{"compound": "rutile SnO2, clean (110) surface", "system": "ordered monolayer of the phosphonic acid C11H25O4P (R-PO(OH)2 → RPO3H* + H*, R = 11-hydroxyundecyl, H* on a surface anion)", "method": "BEEF-vdW on rev-vdW-DF2 geometries", "remark": "not checked against measurements; sensitive to the slab's thickness; a small difference, which magnifies errors; at one density or more, a proton has passed between the heads, so the equation gives their average form; at one density or more, protons moved, so the layer isn't quite the equation's product", "reaction energy ΔE_r per molecule inserted into the monolayer (from 2.33 to 3.11 molecules/nm², negative if downhill) [eV]": -2.3}
{"compound": "clean Cu2O(111) surface", "system": "ordered monolayer of the carboxylic acid C7HF5O2 (R-COOH → RCOO* + H*, R = pentafluorophenyl, H* on a surface anion)", "method": "rev-vdW-DF2", "remark": "not checked against measurements; a non-stoichiometric surface may be more stable; a small difference, which magnifies errors; at one density or more, includes a rearrangement of the surface; at one density or more, protons moved, so the layer isn't quite the equation's product", "reaction energy ΔE_r per molecule inserted into the monolayer (from 2.15 to 3.23 molecules/nm², negative if downhill) [eV]": -2.3}
{"compound": "bare hexagonal La2O3(0001)", "system": "ordered monolayer of the thiol C18H38S (R-SH → RS* + H*, R = octadecyl, H* on a surface anion)", "method": "rev-vdW-DF2", "remark": "not checked against measurements; a small difference, which magnifies errors; at one density or more, includes a rearrangement of the surface", "reaction energy ΔE_r per molecule inserted into the monolayer (from 2.99 to 3.74 molecules/nm², negative if downhill) [eV]": -3.7, "reaction energy ΔE_r per molecule inserted into the monolayer (from 3.74 to 4.99 molecules/nm², negative if downhill) [eV]": 0.4}
{"compound": "4H-SiC(0001) with one OH on every top-layer Si atom", "system": "ordered monolayer of the aminosilane C15H36N2Si (O-H* + R-SiMe2(NMe2) → O-SiMe2R* + HNMe2, R = 11-aminoundecyl)", "method": "rev-vdW-DF2", "remark": "not checked against measurements; on the hexagonally stacked one of this polytype's two terraces; a small difference, which magnifies errors", "reaction energy ΔE_r per molecule inserted into the monolayer (from 2.04 to 2.44 molecules/nm², negative if downhill) [eV]": 0.5, "reaction energy ΔE_r per molecule inserted into the monolayer (from 2.44 to 3.05 molecules/nm², negative if downhill) [eV]": -1.3}
{"compound": "(001) face of bare monoclinic HfO2", "system": "ordered monolayer of the alcohol C10H5F17O (R-OH → RO* + H*, R = 1H,1H,2H,2H-perfluorodecyl, H* on a surface anion)", "method": "optB88-vdW on rev-vdW-DF2 geometries", "remark": "not checked against measurements; the surface may rebuild to a lower form; a small difference, which magnifies errors", "reaction energy ΔE_r per molecule inserted into the monolayer (from 2.53 to 3.79 molecules/nm², negative if downhill) [eV]": -2.9}
{"compound": "pristine Pt(111)", "system": "ordered monolayer of the phosphonic acid C12H27O3P (R-PO(OH)2 → RPO3H* + ½ H2, R = dodecyl)", "method": "r2SCAN+rVV10 on rev-vdW-DF2 geometries", "remark": "not checked against measurements; a small difference, which magnifies errors; at one density or more, includes a rearrangement of the surface", "reaction energy ΔE_r per molecule inserted into the monolayer (from 4.28 to 5.00 molecules/nm², negative if downhill) [eV]": -2.3}
{"compound": "clean MgO(100) surface", "system": "ordered monolayer of the amine C6H7N (R-NH2 → RNH2*, R = phenyl)", "method": "BEEF-vdW on rev-vdW-DF2 geometries", "remark": "not checked against measurements; a small difference, which magnifies errors", "reaction energy ΔE_r per molecule inserted into the monolayer (from 3.25 to 3.79 molecules/nm², negative if downhill) [eV]": -0.4}
{"compound": "clean AlN(10-10) surface", "system": "ordered monolayer of the thiol C2H6S (R-SH → RS* + H*, R = ethyl, H* on a surface anion)", "method": "rev-vdW-DF2", "remark": "not checked against measurements; a small difference, which magnifies errors", "reaction energy ΔE_r per molecule inserted into the monolayer (from 2.59 to 3.24 molecules/nm², negative if downhill) [eV]": -3.2, "reaction energy ΔE_r per molecule inserted into the monolayer (from 3.24 to 4.32 molecules/nm², negative if downhill) [eV]": -2.8}
{"compound": "clean NiAl(110) surface", "system": "ordered monolayer of the amine C18H39N (R-NH2 → RNH2*, R = octadecyl)", "method": "optB88-vdW on rev-vdW-DF2 geometries", "remark": "not checked against measurements; a small difference, which magnifies errors", "reaction energy ΔE_r per molecule inserted into the monolayer (from 3.46 to 4.33 molecules/nm², negative if downhill) [eV]": -2.9}
{"compound": "pristine Rh(111)", "system": "ordered monolayer of the thiol C2H6S (R-SH → RS* + ½ H2, R = ethyl)", "method": "r2SCAN+rVV10 on rev-vdW-DF2 geometries", "remark": "not checked against measurements; a small difference, which magnifies errors", "reaction energy ΔE_r per molecule inserted into the monolayer (from 4.02 to 4.60 molecules/nm², negative if downhill) [eV]": -1.9, "reaction energy ΔE_r per molecule inserted into the monolayer (from 4.60 to 5.36 molecules/nm², negative if downhill) [eV]": -1.5}
{"compound": "bare rutile TiO2(110)", "system": "ordered monolayer of the carboxylic acid C7HF5O2 (R-COOH → RCOO* + H*, R = pentafluorophenyl, H* on a surface anion)", "method": "rev-vdW-DF2", "remark": "not checked against measurements; sensitive to the slab's thickness; a small difference, which magnifies errors", "reaction energy ΔE_r per molecule inserted into the monolayer (from 2.09 to 2.61 molecules/nm², negative if downhill) [eV]": -1.9, "reaction energy ΔE_r per molecule inserted into the monolayer (from 2.61 to 3.49 molecules/nm², negative if downhill) [eV]": -1.8}
{"compound": "bare Al(111)", "system": "ordered monolayer of the alcohol C12H26O (R-OH → RO* + ½ H2, R = dodecyl)", "method": "rev-vdW-DF2", "remark": "not checked against measurements; a thicker slab binds a little more weakly; a small difference, which magnifies errors", "reaction energy ΔE_r per molecule inserted into the monolayer (from 3.63 to 4.15 molecules/nm², negative if downhill) [eV]": -2.6, "reaction energy ΔE_r per molecule inserted into the monolayer (from 4.15 to 4.84 molecules/nm², negative if downhill) [eV]": -1.2}
{"compound": "clean Ta-terminated θ-TaN(0001)", "system": "ordered monolayer of the carboxylic acid C19H38O2 (R-COOH → RCOO* + ½ H2, R = octadecyl)", "method": "rev-vdW-DF2", "remark": "not checked against measurements; the uncoated surface has a lower, rebuilt form; a small difference, which magnifies errors; at one density or more, a carboxylate has bent over, and binds through its carbon too; at one density or more, a packing with broken molecules is lower, so the layer may not last", "reaction energy ΔE_r per molecule inserted into the monolayer (from 3.84 to 4.48 molecules/nm², negative if downhill) [eV]": -3.9}
{"compound": "clean GaN(10-10) surface", "system": "ordered monolayer of C6H6O (R-OH → RO* + H*, R = phenyl, H* on a surface anion)", "method": "optB88-vdW on rev-vdW-DF2 geometries", "remark": "not checked against measurements; a small difference, which magnifies errors", "reaction energy ΔE_r per molecule inserted into the monolayer (from 2.43 to 3.04 molecules/nm², negative if downhill) [eV]": -3.6, "reaction energy ΔE_r per molecule inserted into the monolayer (from 3.04 to 4.06 molecules/nm², negative if downhill) [eV]": -2.1}
{"compound": "clean RuO2(110) surface", "system": "ordered monolayer of the carboxylic acid C7H6O2 (R-COOH → RCOO* + H*, R = phenyl, H* on a surface anion)", "method": "rev-vdW-DF2", "remark": "not checked against measurements; r2SCAN+rVV10's magnetism here may be an artefact; a small difference, which magnifies errors; at one density or more, not every molecule is bonded to the surface; at one density or more, protons moved, so the layer isn't quite the equation's product; at one density or more, without spin, though the layer may be magnetic", "reaction energy ΔE_r per molecule inserted into the monolayer (from 3.40 to 5.10 molecules/nm², negative if downhill) [eV]": -1.2}
{"compound": "bare Cu(110)", "system": "ordered monolayer of the thiol C8H18S (R-SH → RS* + ½ H2, R = octyl)", "method": "rev-vdW-DF2", "remark": "not checked against measurements; without the metal adatoms that real thiolates bind; a thicker slab binds a little more weakly; a small difference, which magnifies errors", "reaction energy ΔE_r per molecule inserted into the monolayer (from 3.72 to 4.46 molecules/nm², negative if downhill) [eV]": -2.2, "reaction energy ΔE_r per molecule inserted into the monolayer (from 4.46 to 5.58 molecules/nm², negative if downhill) [eV]": -2.1}
{"compound": "pristine Ni(111)", "system": "ordered monolayer of the carboxylic acid C12H25NO2 (R-COOH → RCOO* + ½ H2, R = 11-aminoundecyl)", "method": "rev-vdW-DF2", "remark": "not checked against measurements; a small difference, which magnifies errors", "reaction energy ΔE_r per molecule inserted into the monolayer (from 3.85 to 4.81 molecules/nm², negative if downhill) [eV]": -1.9, "reaction energy ΔE_r per molecule inserted into the monolayer (from 4.81 to 5.50 molecules/nm², negative if downhill) [eV]": -1.3}
{"compound": "bare RuAl(110)", "system": "ordered monolayer of the carboxylic acid C12H22O2 (R-COOH → RCOO* + ½ H2, R = undec-10-enyl)", "method": "r2SCAN+rVV10 on rev-vdW-DF2 geometries", "remark": "not checked against measurements; r2SCAN+rVV10's magnetism here may be an artefact; a small difference, which magnifies errors", "reaction energy ΔE_r per molecule inserted into the monolayer (from 3.19 to 3.99 molecules/nm², negative if downhill) [eV]": -2.4, "reaction energy ΔE_r per molecule inserted into the monolayer (from 3.99 to 5.32 molecules/nm², negative if downhill) [eV]": -2.6}
{"compound": "bare tetragonal SrTiO3(001), SrO-ended", "system": "ordered monolayer of the sulfonic acid C4H10O3S (R-SO3H → RSO3* + H*, R = butyl, H* on a surface anion)", "method": "r2SCAN+rVV10 on rev-vdW-DF2 geometries", "remark": "not checked against measurements; a small difference, which magnifies errors", "reaction energy ΔE_r per molecule inserted into the monolayer (from 2.20 to 3.30 molecules/nm², negative if downhill) [eV]": -3.3, "reaction energy ΔE_r per molecule inserted into the monolayer (from 3.30 to 4.95 molecules/nm², negative if downhill) [eV]": -2.1}
{"compound": "uncoated wurtzite-phase ZnO (10-10)", "system": "ordered monolayer of the thiol C11H25NS (R-SH → RS* + H*, R = 11-aminoundecyl, H* on a surface anion)", "method": "BEEF-vdW on rev-vdW-DF2 geometries", "remark": "not checked against measurements; a small difference, which magnifies errors", "reaction energy ΔE_r per molecule inserted into the monolayer (from 2.98 to 3.98 molecules/nm², negative if downhill) [eV]": -2.1, "reaction energy ΔE_r per molecule inserted into the monolayer (from 3.98 to 4.47 molecules/nm², negative if downhill) [eV]": -1.7}
{"compound": "pristine Au(111)", "system": "ordered monolayer of the phosphonic acid C18H39O3P (R-PO(OH)2 → RPO3* + H2, R = octadecyl)", "method": "BEEF-vdW on rev-vdW-DF2 geometries", "remark": "not checked against measurements; without the herringbone reconstruction; a small difference, which magnifies errors", "reaction energy ΔE_r per molecule inserted into the monolayer (from 3.43 to 3.92 molecules/nm², negative if downhill) [eV]": 1.5, "reaction energy ΔE_r per molecule inserted into the monolayer (from 3.92 to 4.58 molecules/nm², negative if downhill) [eV]": 1.6}
{"compound": "bare CoSi2(111), ending in a Si-Co-Si trilayer", "system": "ordered monolayer of the amine C8H19N (R-NH2 → RNH2*, R = octyl)", "method": "rev-vdW-DF2", "remark": "not checked against measurements; a small difference, which magnifies errors; at one density or more, not every molecule is bonded to the surface", "reaction energy ΔE_r per molecule inserted into the monolayer (from 3.28 to 4.10 molecules/nm², negative if downhill) [eV]": -1.0, "reaction energy ΔE_r per molecule inserted into the monolayer (from 4.10 to 5.47 molecules/nm², negative if downhill) [eV]": 0.4}
{"compound": "bare (1-102) surface of α-Al2O3", "system": "ordered monolayer of the thiol C10H5F17S (R-SH → RS* + H*, R = 1H,1H,2H,2H-perfluorodecyl, H* on a surface anion)", "method": "r2SCAN+rVV10 on rev-vdW-DF2 geometries", "remark": "not checked against measurements; a small difference, which magnifies errors", "reaction energy ΔE_r per molecule inserted into the monolayer (from 2.05 to 2.74 molecules/nm², negative if downhill) [eV]": -2.1, "reaction energy ΔE_r per molecule inserted into the monolayer (from 2.74 to 3.08 molecules/nm², negative if downhill) [eV]": -1.0}
{"compound": "pristine Co(0001)", "system": "ordered monolayer of the carboxylic acid C13H23F3O2 (R-COOH → RCOO* + ½ H2, R = 12,12,12-trifluorododecyl)", "method": "optB88-vdW on rev-vdW-DF2 geometries", "remark": "not checked against measurements; a small difference, which magnifies errors", "reaction energy ΔE_r per molecule inserted into the monolayer (from 3.17 to 3.81 molecules/nm², negative if downhill) [eV]": -2.5, "reaction energy ΔE_r per molecule inserted into the monolayer (from 3.81 to 4.76 molecules/nm², negative if downhill) [eV]": -2.7}